{"formula": "trigonal PtP2O6F2", "sg": "P-3, No. 147", "case": "T = 300 K", "xc": "r2SCAN+rVV10", "lattice thermal conductivity [W m-1 K-1]": 7.3, "lattice thermal conductivity κ_pure of isotopically pure material [W m-1 K-1]": 7.3, "lattice thermal conductivity at a crystallite size of 100 nm [W m-1 K-1]": 4.2, "lattice thermal diffusivity [mm²/s]": 3.4, "volumetric heat capacity at constant volume [MJ/(m³ K)]": 2.17, "heat-capacity-weighted relative anharmonic linewidth (% of phonon frequency)": 1.9}